DFT results

Compound  Case  Theory  Result
aqueous [Ru(C6H4O2)2(H2O)2]⁻  octahedral, doublet, ligand bound by 4 phenolic O; ligand, in any protonation state: catecholate  ωB97M-V/SMD//B3LYP-D4 with no outer waters  q_IAO(Ru) 1.25 e; mean intrinsic atomic orbital charge per catecholate ligand -1.28 e; average intrinsic atomic orbital (IAO) charge per coordinated water molecule 0.16 e; IAO partial charge of the most positively charged hydrogen atom 0.436 e; spin population at the Ru center 0.80
[Ru(NH₃)₆]2+ cation in aqueous media  octahedral, S = 0  ωB97M-V/SMD//B3LYP-D4 with no outer waters  q_IAO(Ru) 0.71 e; average intrinsic atomic orbital (IAO) charge per ammonia ligand 0.22 e; IAO partial charge of the most positively charged hydrogen atom 0.323 e